Simulation summary

| compound | space group | case | method | calculated band gap [eV] |
|---|---|---|---|---|
| Mn2Co3Si | Cmmm | (010) surface, 11.9 Å film | PBEsol | 0.00 |